First-principles data

1. amorphous Ga-Zn oxide (Ga:Zn = 1:2), O atom (bonded to 4 Zn; 3.63 Å from the defect) at an O vacancy holding two H (charge 0; as two H on metals; the missing O was bonded to 4 Zn; nearest metals Zn at 1.6 Å, Zn at 1.8 Å, Zn at 2.3 Å, Zn at 2.6 Å and Zn at 3.4 Å): r²SCAN (remark: such values missed their lab check; a learned potential made the glass) ¹⁷O quadrupole coupling constant (C_Q) 3.00 MHz, quadrupole asymmetry parameter η 0.47
2. amorphous InZnO_x (In/Zn = 1/5), O atom (bonded to 1 In and 3 Zn; 2.93 Å from the defect) at an O vacancy holding one H (charge +1; as H on metal; the missing O was bonded to 2 In and 2 Zn; nearest metals Zn at 2.0 Å, In at 2.2 Å, Zn at 2.3 Å, In at 2.4 Å and In at 2.8 Å): r²SCAN (remark: not checked against measurements; a learned potential made the glass; without the cell's charged background, about 0.2 eV higher per unit of positive charge; with the core hole its sign may differ) O 1s XPS binding energy shift (initial-state approximation) referenced to the mean of all O sites in the defect-free film 0.14 eV, O 1s BE shift (initial state only, same atom, defective minus pristine) 0.24 eV
3. hydroxylated (0001) slab of wurtzite ZnO (bridging OH: 5.6 nm⁻²), O atom (in C2H7O3Sn; bonded to C and Sn) of the adsorbed product of the step O-Sn(OMe)3* + H2O → O-Sn(OH)(OMe)2* + MeOH (earlier: Sn(OMe)4 monomer binds at O-H and loses OMe as MeOH), areal coverage of 0.92 per square nanometer: PBEsol ΔSCF on r2SCAN+rVV10 geometries (remark: its lab check passed, but had no case like this; the slab has an unscreened polarization field; the slab's own field lowers the top's lines by roughly 0.2 eV against the substrate's; the product may have lower forms) binding energy E_b of the oxygen 1s level with respect to the vacuum level of the surface without adsorbates (calibrated to one measured line) 534.30 eV, O 1s binding energy shift relative to the substrate peak 0.78 eV
4. hexagonal La2O3 (P-3m1), N_O-Ge_La associate, charge 0, on the O site with 4 La at 2.37 to 2.45 Å, atom: Ge with 1 N at 1.80 Å and 3 O at 1.81 to 1.87 Å, part of the defect: r2SCAN ΔSCF (remark: such values missed their lab check) Ge 2p core-level binding energy shift relative to substitutional Ge on the La site in charge state +1 -0.78 eV, initial-state component of the Ge 2p XPS chemical shift, referenced to germanium substituting for lanthanum in the +1 charge state -0.54 eV, final-state contribution to the Ge 2p core-level shift relative to Ge on the La site in charge state +1 -0.24 eV
5. clean, adatom-reconstructed silicon(111)-2×2 surface, band of the antisymmetric Ge-H stretch of GeH3 bonded to Si (4 modes per cell) at the reacting site after the step Ge2H6(g) → GeH3* + GeH3* (at an adatom and the nearest rest atom (bare Si and bare Si)), cell covering 1.5 square nanometres: PBEsol (remark: the product may have lower forms) average length of the stretching bonds 1.537 Å
6. reaction Rh(cyclo[CCH2CH2CHCHCH2CH2CH])(acac)* → Rh(acac)* + cyclo[CCH2CH2CHCHCH2CH2CH]* on Rh(100), acac: acetylacetonate: optB88-vdW//rev-vdW-DF2 (remark: this method puts whole depositions too far uphill) energy of reaction with all species adsorbed separately 0.37 eV
7. Si DB backed by three O atoms near the Si(110)/SiO2 interface, 4.3 Å into the amorphous SiO2 from interface 2, total charge 0, reaction: Si• + H2O → Si-OH + H: LC-ωPBE (remark: one path at one site in one model; an end point may not be fully relaxed; more than one step, with one saddle converged; r2SCAN's zero-point terms may not suit the hybrids; not checked against measurements) ΔE_TS vs. DB⁰ + H2O(g) 0.48 eV
8. non-crystalline In–Ga–Zn oxide with [In]:[Ga]:[Zn] = 5:1:6, Zn atom (bonded to 4 O; 3.10 Å from the defect) at an O vacancy holding one H (charge -1; as H on metal; the missing O was bonded to 2 In and 2 Zn; nearest metals Zn at 2.0 Å, In at 2.0 Å, Zn at 2.2 Å, In at 2.4 Å and Zn at 3.1 Å): r²SCAN (remark: not checked against measurements; a learned potential made the glass; it may ionize in a larger cell; metals trap two of the electrons, and in HSE06 such forms are almost never as stable as charge +1; without the cell's charged background, about 0.2 eV higher per unit of positive charge; with the core hole its sign may differ) Zn 1s XPS binding energy shift (initial-state approximation) referenced to the mean of all Zn sites in the defect-free film -0.20 eV, Zn 1s BE shift (initial state only, same atom, defective minus pristine) -0.19 eV
9. bare β-Ga2O3(010), etch step SOCl2(g) → Cl (on 2 Ga) + SOCl (on 1 Ga and 1 O) (SOCl2 breaking its S-Cl bond), 1.37 nm² cell: r2SCAN+rVV10 (remark: the surface is metastable, as it has a lower form) ΔE_ZPE, adsorbed reactant to TS -0.01 eV, ZPE(TS) − ZPE(separated reactants) 0.02 eV, vibrational zero-point correction to ΔE_ads of the unreacted molecule 0.03 eV, zero-point energy correction to the reaction energy relative to the separated reactants 0.05 eV
10. amorphous In-Ga-Zn oxide (In:Ga:Zn = 3:2:1), O atom (bonded to 1 In and 2 Ga; 3.30 Å from the defect) at an O vacancy (charge 0; the missing O was bonded to 3 In and 1 Zn; nearest metals In at 1.9 Å, Zn at 1.9 Å, In at 2.1 Å, In at 3.2 Å and Zn at 3.5 Å): r²SCAN (remark: such values missed their lab check; a learned potential made the glass; it may ionize in a larger cell) ¹⁷O quadrupole coupling constant (C_Q) 6.30 MHz, quadrupole asymmetry parameter η 0.09
11. biaxially strained GaAs(110) (+1.5% in plane, otherwise clean), reaction H* + H* → H2(g) (recombinative desorption) at two bonded surface atoms (Ga-H and As-H), cell cross-section 1.39 nm² parallel to the surface: RPBE//r2SCAN+rVV10 (remark: not checked against measurements) net reaction energy to the desorbed, separated products -0.15 eV, reaction energy, final state = products on the surface before desorption -0.08 eV, energy cost of desorbing the gaseous product from the surface -0.07 eV
12. the aqueous cleavage of the Si-O bond of Si(C2H5)(CH3)2-OSiH3 (a cluster model of a silylated oxide or low-k film) by OH⁻, 3 further explicit waters, etchant at 1 mol/L, associative path: PBE0-D3(BJ)/SMD//B3LYP-D4 (remark: this method missed its lab check) free energy of activation ΔG_act (25 °C, max. rise from reactants or any prior minimum) 79.2 kJ mol⁻¹, log10 of the reaction rate per bond in 1/s from the Eyring equation at 25 °C with 1 M etchant -1.1
13. (010) surface of α-MoO3 with 1.5 HBr per nm² adsorbed on the clean surface, simulation cell with a 1.29 nm² cross-section parallel to the surface: r2SCAN+rVV10 (remark: the slab may be too thin) HOMO level of the slab's upper half relative to vacuum -7.72 eV, LUMO level of the upper half of the slab relative to vacuum -6.55 eV
14. adsorbate-free amorphous HfO2, etch step NF3(g) → 2 F (each on 1 Hf) + NF (on 1 O), with the surface's Hf-O parted (NF3 breaking its N-F bond), simulation cell with a 1.19 nm² cross-section parallel to the surface: ωB97M-V//r2SCAN+rVV10 (remark: not checked against measurements; one patch of a glass that a learned potential made) adsorption energy of the unreacted molecule (negative = exothermic) -0.58 eV, reaction energy relative to the separated reactants -5.04 eV
15. HfN (hafnium nitride) (Fm-3m), free-standing [100] nanowire (d = 1.02 nm), wire stoichiometry Hf16N16, 32 atoms in the 1D unit cell: RPBE on rescaled r2SCAN geometries (remark: not checked against measurements) excess energy with respect to bulk at 0 K 0.472 eV/atom, energy relative to bulk, normalised to the nominal surface area (T = 0 K) 1.65 J/m^2
16. InGaZnO4 in a low-density amorphous state at 5.24 g/cm³, O atom (bonded to 2 Ga and 1 Zn; 3.70 Å from the defect) at an O vacancy with one H 2.5 Å away (charge -1; as H on metal; the missing O was bonded to 2 In and 2 Zn; the metals nearest to the vacant site are In at 1.7 Å, Zn at 1.8 Å, In at 2.1 Å, Zn at 2.3 Å and Ga at 3.4 Å): HSE06 on r2SCAN geometries (remark: such values missed their lab check; a learned potential made the glass; it may ionize in a larger cell; metals trap two of the electrons, and in HSE06 such forms are almost never as stable as charge +1) ¹⁷O quadrupole coupling constant (C_Q) 4.50 MHz